zero-bias MIM junction of FE Hf0.5Zr0.5O2(001) (Pca2_1) with Mo(110) on both sides, 8 cation planes thick, ordered alloy, bcc Mo strained to fit the film, abrupt single-domain model, polarization counted from cubic fluorite, with Nb in place of all the outermost cations and 1/2 O added for each outermost cation at its top interface, polarized toward the top interface | r2SCAN+rVV10 (remark: not checked against measurements) | out-of-plane electric field E_z inside the film (negative if antiparallel to P) 0.8 MV/cm
amorphous InZnO_x (In/Zn = 2/1), O atom (bonded to 3 In; 2.69 Å from the defect) at an O vacancy holding two H (charge +2; as one H on metal and a hydroxyl; the missing O was bonded to 4 In; nearest metals In at 1.9 Å, In at 2.4 Å, In at 2.5 Å, In at 2.9 Å and Zn at 3.5 Å) | r2SCAN meta-GGA (remark: such values missed their lab check; a learned potential made the glass) | C_Q (e²qQ/h) of ¹⁷O 4.34 MHz | EFG asymmetry parameter η 0.14
α-quartz silica, complex formed by aluminum on the silicon site and interstitial potassium, charge +1, spin 1/2, about C1 symmetry, nucleus: Al with 4 O at 1.68 to 1.79 Å, part of the defect, 1.79 Å from the atom with the most spin | HSE06 hybrid DFT (remark: HSE06, which gave the structure, may spread the hole too far; the isotropic part lacks core polarization) | isotropic ²⁷Al HFCC -28.6 MHz | ²⁷Al dipolar hyperfine coupling b (A_∥ = a_iso + 2b) -0.48 MHz
Al3Os2 in I4/mmm, freestanding (110) thin film (t = 1.76 nm), 8-atomic-layer film with current flowing along [1-1-1] at 300 K | RPBE on rescaled r2SCAN geometries (remark: not checked against measurements) | ballistic conductance per unit width 8.08 G₀/nm | Sharvin conductance per unit area 0.352 ×10¹⁵ S/m² | ratio of ballistic conductance per cross-sectional area to that of the bulk 1.18 | conductivity relative to bulk at the same constant relaxation time 0.759
atomic Cl adsorbed on Si-terminated TaSi2(10-12) precovered with 9.2 Cl per nm², 1.53 nm² cell | rev-vdW-DF2 (remark: the surface itself rearranges; the layer rearranges into a higher form than its reference, and a lower one may exist; an adsorbed state may be short-lived; the layer has a lower arrangement that the search missed; may include a further rebuilding of the surface; the layer is metastable) | d(Cl_ads–Si_surf), shortest 2.30 Å | d(Cl_ads–Ta_surf), shortest 2.59 Å
hafnium oxide in Pca21, complex formed by aluminum on the hafnium site and yttrium on the hafnium site, charge -1, spin 1/2, about C1 symmetry, nucleus: Hf with 7 O at 2.06 to 2.22 Å, 3.58 Å from the atom with the most spin | HSE06 hybrid DFT (remark: this charge is never the stable one; the electron may be partly the host's own; the isotropic part lacks core polarization) | A_iso(¹⁷⁷Hf) -8.67 MHz | ¹⁷⁷Hf dipolar HFC A_dip (A∥ = A_iso + 2A_dip) 0.26 MHz
gas-phase reaction Ru(CH2CHCH2)2(cod) + SiH2Cl2 → Ru(CH2CHCH2)Cl(cod) + SiH2ClCH2CHCH2, cod: 1,5-cyclooctadiene | transition-state theory with Eckart tunneling on PW6B95-D3(BJ)//ωB97X-D3(BJ) (remark: not checked against measurements; part of the path wasn't followed, so the barrier may be higher) | base-10 logarithm of the limiting high-pressure rate constant k_∞ in cm³ molecule⁻¹ s⁻¹ at 100 °C -33.4 | base-10 logarithm of the limiting high-pressure rate constant k_∞ in cm³ molecule⁻¹ s⁻¹ at 200 °C -29.5 | base-10 logarithm of the limiting high-pressure rate constant k_∞ in cm³ molecule⁻¹ s⁻¹ at 300 °C -27.0 | base-10 logarithm of the limiting high-pressure rate constant k_∞ in cm³ molecule⁻¹ s⁻¹ at 400 °C -25.2
surface reaction Mo(CH2CHCHCH2)3_ads → Mo(CH2CHCHCH2)2(CH2CHCCH2)_ads + H_ads on Mo(110) with 1.7 × 10¹⁴ cm⁻² of preadsorbed CH2CHCHCH2, cell cross-section 1.75 nm^2 | harmonic transition-state theory on optB88-vdW//rev-vdW-DF2 (remark: the same calculation in rev-vdW-DF2 missed its lab check on clean surfaces' barriers; may be too fast, as any rise to the separated fragments isn't counted) | base-10 logarithm of the forward reaction rate constant in s⁻¹ at 200 °C 6.2 | base-10 logarithm of the forward reaction rate constant in s⁻¹ at 300 °C 7.4 | base-10 logarithm of the forward reaction rate constant in s⁻¹ at 400 °C 8.2
4H-silicon carbide in P63mc, complex formed by fluorine on the carbon site and the carbon vacancy, kk configuration on C sites, total magnetic moment 0 μ_B for q = +3 and 1 μ_B for q = +2, metastable configuration for q = +3 | DD-r2SCAN (remark: such values missed their lab check) | E_em for electron capture at q = +3 (vertical, if radiative) 1.90 eV | vertical photoionization energy for electron emission from charge state +2 3.05 eV | vertical optical emission energy, defect to valence band, charge +2 before capture 0.46 eV | vertical absorption energy for exciting a valence band electron to the defect at charge +3 1.60 eV
cubic diamond (carbon), complex formed by substitutional beryllium and interstitial hydrogen, charge 0, spin 1/2, about Cs symmetry, nucleus: C with 4 C at 1.50 to 1.56 Å, 1.5 Å from the atom with the most spin | HSE06 hybrid DFT (remark: probably depends on the cell's size) | smallest-magnitude principal value of the ¹³C hyperfine tensor -3.05 MHz | A(¹³C) principal value (second largest in magnitude) -10.5 MHz | largest-magnitude principal value of the ¹³C hyperfine tensor -11.4 MHz | core-polarization correction to the ¹³C Fermi-contact hyperfine coupling -1.27 MHz
beta-gallium oxide, complex formed by indium on the gallium site and silicon on the gallium site, charge +1, at a 6-fold site of Ga and a 4-fold site of Ga, C1 symmetry, local vibrational mode: the 2nd highest of 4 | r2SCAN meta-GGA (remark: its lab check passed, but had no case like this) | isotopic shift Δν in the harmonic approximation (³⁰Si relative to ²⁸Si at the Si atom of the defect) -10.9 1/cm | ¹⁶O → ¹⁸O isotope shift of the harmonic frequency for an O atom 1.64 Å from the defect Si atom -16.9 1/cm
InGaZnO4 in the amorphous state, H atom (neighbours Zn at 1.65 Å (which has 3 O), Ga at 1.73 Å (3 O); nearest O at 2.48 and 2.84 Å) at an O vacancy holding one H (charge 0; as H on metal; the missing O was bonded to 2 Ga and 1 Zn; nearest metals Ga at 1.7 Å, Ga at 1.8 Å, Zn at 2.0 Å, Zn at 3.8 Å and In at 3.8 Å) | LAK on r2SCAN geometries (remark: a learned potential made the glass; it may ionize in a larger cell; this form is never the stable one in HSE06) | s-like net spin within the atom's PAW radius 0.060 electrons
β-Si3N4(0001) (6.0 NH2/nm², 6.0 NH/nm²), C atom (in a molecule with no bond to the surface; bonded to 2 H, N and C; one of 4 alike) of intact adsorbed Zr(NEtMe)4, surface concentration Γ = 0.67 nm⁻² | r2SCAN ΔSCF on r2SCAN+rVV10 geometries (remark: not checked against measurements) | ΔE_B(C 1s) relative to gas-phase tetrakis(ethylmethylamino)zirconium (C bonded to 2 H, N and C) -0.59 eV | initial-state part of the C 1s shift (relative to C bonded to 2 H, N and C in gaseous Zr(NEtMe)4) 0.20 eV | final-state (screening) part of the C 1s shift (relative to C bonded to 2 H, N and C in gaseous Zr(NEtMe)4) -0.79 eV
bare WC(0001), ending in W, ordered monolayer of the thiol C8H18S (R-SH → RS* + ½ H2, R = octyl), 5.47 molecules/nm², 2 per cell | r2SCAN+rVV10 on rev-vdW-DF2 geometries (remark: not checked against measurements) | reaction energy per molecule relative to the uncoated surface and gas-phase molecules (negative = favorable) -2.84 eV | work function Φ of the uncoated substrate 5.15 eV
titanium nitride in Fm-3m, ordered alloy with Al substituting for 1 of 8 Ti atoms, neutral Ti7AlN8 cell of symmetry Fm-3m | RPBE | average lattice constant a (per host unit cell) 4.255 Å
reaction 1/3 [CuCl]3(g) + 1/6 (CH3)3CNH2(g) → Cu(s) + 1/6 CH3CCH(g) + 1/6 HCN(g) + HCl(g) | RPBE//rev-vdW-DF2 (remark: this method missed its lab check, putting depositions too far uphill) | reaction energy without zero-point or thermal corrections 0.80 eV | ΔG at 200 °C with each gas at 1 bar 0.16 eV | ΔG at 300 °C with each gas at 1 bar 0.05 eV | ΔG at 400 °C with each gas at 1 bar -0.06 eV
AlN(10-10) with OH and H coadsorbed one per site on all first-layer Al and N atoms respectively, band of the C-H stretch of CH3 bonded to N (the highest in wavenumber of 3 such; one mode per cell) at the reacting site after the step O-H* + Hf(NMe2)4 → O-Hf(NMe2)3* + HNMe2, supercell cross-section 0.9 nm² | rev-vdW-DF2 (remark: the product may have lower forms) | harmonic vibrational frequency 2993 1/cm
polar o-phase (Pca21) HfO2 containing uncompensated O vacancies at a site concentration of 1.56%, (001) film strained 0% biaxially, Hf32O63 model cell, uniform switching in which each polar layer turns spacer and each spacer turns polar | HSE06 on r2SCAN+rVV10 geometries (remark: not checked against measurements) | ferroelectric switching barrier 80.8 meV per formula unit
rupture of the Si–N linkage of Si(CH3)2(NH2)-NHSiH3 (a molecular model of SiCN) on attack by HF together with H3PO4 in water, 3 additional explicit water molecules, 1 M preassociated etchant, associative pathway | ωB97M-V/SMD//B3LYP-D4 (remark: this method missed its lab check; the vibrations don't confirm a saddle) | ΔE(TS3, Si–N cleavage) relative to isolated reactants -108.3 kJ/mol
gaseous FeOBr, name: bromooxoiron | binary-encounter-Bethe (BEB) theory on G0W0 levels//ωB97X-D3(BJ) (remark: not checked against measurements) | k_ion (Maxwellian electrons, k_BT = 2 eV) 2.1e-16 m³/s | k_ion (Maxwellian electrons, k_BT = 3 eV) 1.8e-15 m³/s | k_ion (Maxwellian electrons, k_BT = 5 eV) 1.2e-14 m³/s | k_ion (Maxwellian electrons, k_BT = 10 eV) 6.2e-14 m³/s
nickel disilicide in Fm-3m, germanium on the nickel site, element-rich limits at μ_i = μ_i(pure element) or where a vacancy formation energy reaches zero, other compounds neglected | optB86b-vdW on r2SCAN geometries (remark: not checked against measurements) | defect formation energy of dissolved Ge, Ni-rich chemical potentials, bulk Ge reference 3.69 eV | defect formation energy of dissolved Ge, Si-rich chemical potentials, bulk Ge reference 2.71 eV
SiCl4 on Si-terminated NbSi2(10-12) with 3.3 preadsorbed N(CH3)2 per nm², cell cross-section 1.53 nm^2 | rev-vdW-DF2 (remark: the search may have missed a lower arrangement of the layer) | largest Cl-Si bond length inside the adsorbate 2.04 Å
C2H5* on Cl-precovered Ir(111), 7.8 Cl nm⁻², cell cross-section 1.03 nm^2 | rev-vdW-DF2 (remark: the layer rearranges into a higher form than its reference, and a lower one may exist; the search may have missed a lower arrangement of the layer) | d(C_ads–Ir_surf), shortest 2.17 Å | largest C-H bond length inside the adsorbate 1.11 Å | C–C bond length in the adsorbate 1.51 Å
ruthenium monosilicide in Pm-3m, under uniaxial strain perpendicular to (111), in-plane lattice parameters fixed | r2SCAN meta-GGA | volume change at 1.2% tensile strain 1.2 % | volume change at 3% tensile strain 3.0 % | volume change at 6% tensile strain 6.0 %
amorphous GaZnO_x (Ga/Zn = 1/1), O atom (bonded to 2 Ga and 2 Zn; to 2 Ga and 1 Zn without the defect; 3.46 Å from the defect) at an O vacancy holding one H (charge -1; as H on metal; the missing O was bonded to 2 Ga and 1 Zn; nearest metals Zn at 1.7 Å, Ga at 1.7 Å, Ga at 2.1 Å, Zn at 3.4 Å and Ga at 3.5 Å) | HSE06 on r2SCAN geometries (remark: such values missed their lab check; a learned potential made the glass; metals trap two of the electrons; the sign means little, as η is near 1) | C_Q (e²qQ/h) of ¹⁷O -2.68 MHz
reaction HI* → H* + I* on Ru(0001) precovered with 1.3 dmpd per nm², 1.59 nm² cell, dmpd: 2,4-dimethylpentadienyl | harmonic transition-state theory on r2SCAN+rVV10//rev-vdW-DF2 (remark: the same calculation in rev-vdW-DF2 missed its lab check on clean surfaces' barriers; an adsorbed state may be short-lived; the saddle is mainly another motion than the bond's breaking) | base-10 logarithm of the forward reaction rate constant in s⁻¹ at 200 °C 9.7 | base-10 logarithm of the forward reaction rate constant in s⁻¹ at 300 °C 10.2 | base-10 logarithm of the forward reaction rate constant in s⁻¹ at 400 °C 10.6
tantalum in P42/mnm, beryllium hopping between interstitial positions | optB86b-vdW on r2SCAN geometries (remark: the same calculation in r2SCAN missed its lab check) | highest saddle-point energy relative to the substitutional solute 1.92 eV
first transition state of silicon wet etching by F⁻, modelled as aqueous cleavage of the Si-Si bond of the cluster Si(SiH3)F2-SiH3, 2 further explicit waters, etchant at 1 mol/L, associative path; at this point: Si-F forms | B3LYP-D4/C-PCM | length of the Si–Si bond to the leaving group 2.370 Å | magnitude of the imaginary wavenumber 117 1/cm | length of the forming Si–F bond 2.392 Å | bond angle between the attacking and departing groups 180 °
amorphous HfSiO4, reaction Hf-O + CH3OH → Hf-OCH3 + H-O of one molecule with one Hf-O bond, mean over 3 typical bonds | PBE0-D3(BJ) on r2SCAN+rVV10 geometries (remark: the same calculation in r2SCAN+rVV10 missed its lab check on reaction energies; a learned potential made the glass; the search is unsure in glasses with a metal; at some sites the attacked bond doesn't fully break) | ΔE_r with respect to the isolated gas molecule and the empty glass host (exothermic if < 0) 0.79 eV
vanadium aluminum carbide in P63/mmc, V_Al–Cl complex, Cl at a site neighboring 3 V | r2SCAN meta-GGA | d_min(Cl-V) 2.30 Å | Cl–vacancy distance (vacancy on the nearest ideal Al site) 0.56 Å
interstitial Sn in amorphous Zr2Al2O7, charge +4, Fermi level at the gap centre, ⟨lowest-energy site⟩ averaged over the simulation cells | r2SCAN meta-GGA (remark: not checked against measurements; a learned potential made the glass) | heat of solution relative to bulk Sn 1.39 eV | solution energy relative to a free tin atom -1.74 eV
zinc-blende-type AlN alloyed with Be and Sn at cation fractions of 4.17% and 4.17%, respectively, no applied stress, one SQS realization with cell contents Al44Be2Sn2N48 | r2SCAN meta-GGA (remark: not checked against measurements) | a-axis lattice constant 4.380 Å